According to r2SCAN+rVV10, N_i in ordered Mg0.5Zn0.5Se (P-4m2) (an ordered alloy) has a Bader charge of the N atom (defect charge +1) of -1.27 e, a Bader charge of the N atom (defect charge 0) of -1.29 e and a Bader charge of the N atom (defect charge -1) of -1.56 e.